We ran HISS on Bi substituting for Se (site 4 of 4) in MgCd2SSe2 (Cm) (1 in 12) and found that its theoretical widest gap near the Fermi level is 1.116 eV, its theoretical gap between filled and empty levels is 1.116 eV, its net spin moment of the cell is 1 μB and its largest spin moment on one atom is 0.306 μB. When UIrSi3 (I4mm, No. 107) is calculated with PBEsol+D3(BJ), the density of states within about 0.2 eV of the Fermi level is 1.378 states/eV per atom, the spin polarisation near the Fermi level is 66.65 % and the largest spin moment on one atom is 1.910 μB. We ran HISS on C substituting for B in AlBAs2 (P-4m2) (1 in 8) and found that its theoretical widest gap near the Fermi level is 0.511 eV and its theoretical gap between filled and empty levels is 0.000 eV. When phosphorus replacing nitrogen (P(N)) (site 2 of 2) in Zr4InN3 (P6_3/mmc, No. 194) (substituted fraction x = 1/18) is calculated with r2SCAN meta-GGA, the substitution energy is 2.36 eV. We ran BEEF-vdW on a neutral tin vacancy (V(Sn)) in RuRhZnSn (F-43m, No. 216) (32-atom cell, chemical potentials of the pure elements) (remark: doubtful) and found that its formation energy is 3.80 eV. When ordered Cd0.2Hg0.4Zn0.4Se (Imm2, No. 44) is calculated with PET-OMAD-S (machine-learned potential), the volume is 26.0 Å³ per atom. When niobium replacing zirconium (Nb(Zr)) (11-fold site) in Zr6AuBi2 (P31m, No. 157) (substituted fraction x = 1/18) is calculated with HSE06 hybrid DFT, the substitution energy is 1.17 eV. When Ca2MgRh2 (C2/m, No. 12) is calculated with r2SCAN meta-GGA, the bulk modulus is 68 GPa. When arsenic replacing antimony (As(Sb)) in Sc4SbS3 (P6_3/mmc, No. 194) (substituted fraction x = 1/6) is calculated with GGA-PBEsol, the density of states within about 0.4 eV of the Fermi level is 0.476 states/eV per atom. We ran r²SCAN+D3(BJ) on RuRh2Ga3 (P4/mmm) and found that its formation energy is -0.66 eV per atom. When Y25Sb5Se19Cl (C2, No. 5) is calculated with DFT-LDA, the density of states within about 0.4 eV of the Fermi level is 0.497 states/eV per atom. We ran DFT-LDA on a neutral scandium-on-gallium antisite defect (Sc(Ga)) in ScGaAlN3 (P6_3mc, No. 186) (36-atom cell, chemical potentials of the pure elements) (remark: doubtful: it includes the strain energy of another functional's geometry) and found that its formation energy is -2.65 eV. When a SrHOI(11-20) slab (P6_3mc, No. 186) (film thickness 6.3 Å) is calculated with HSE06 hybrid DFT, the distance between the film's outermost nuclei is 5.393 Å and the shortest distance between two atoms is 0.960 Å. We ran r²SCAN-L on Cs2TaBr4I2 (I4/mmm, No. 139) (remark: doubtful: a missing or small moment may come from starting with too little spin, or none) and found that its density of states within about 0.4 eV of the Fermi level is 0.787 states/eV per atom. When an Y3NiZn2Al3(10-10) slab (P-62m, No. 189) (film thickness 18.0 Å) is calculated with HSE06 hybrid DFT, the theoretical band gap is 0.00 eV. When a (11-20) film of Y2PtTe (thickness: approx. 10 Å, indexing: ordered cell, substitution: Ir for outermost Pt) is calculated with r2SCAN meta-GGA, the work function is 3.52 eV. When a Pd2CuSn4(10-11) slab (R-3m, No. 166) (film thickness 11.0 Å) is calculated with PET-OMat-S (machine-learned potential), the surface energy is 0.58 J/m². We ran GGA-PBEsol on a gallium orthotantalate(100) slab (I4_1md, No. 109) (film thickness 9.8 Å) and found that its electron affinity is 5.61 eV. When the (11-20) surface of Hf4C3 (R-3m) (4.9 Å film) is calculated with r²SCAN+SOC (remark: doubtful: it includes the strain energy of another functional's geometry), the surface energy is 3.24 J/m². We ran vdW-DF-C09 on Sr3CaPt2Pd (R3m, No. 160) and found that its volume is 25.8 Å³ per atom. We ran HSE06 hybrid DFT on SrIr2P2 (P3_2, No. 145) and found that its theoretical widest gap near the Fermi level is 0.617 eV and its theoretical gap between filled and empty levels is 0.617 eV. When molybdenum replacing magnesium (Mo(Mg)) in magnesium carbodiimide (R-3m, No. 166) (substituted fraction x = 1/13) is calculated with r2SCAN meta-GGA (remark: doubtful), the largest spin moment on one atom is 1.445 μB. We ran HSE06 hybrid DFT on boron replacing carbon (B(C)) (site 2 of 2) in Ti8C3N4 (C2/m, No. 12) (substituted fraction x = 1/6) and found that its density of states within about 0.4 eV of the Fermi level is 0.223 states/eV per atom. When Mg3BeCd2Se6 (P1, No. 1) is calculated with mTASK, the mean electron effective mass is 0.28 electron masses.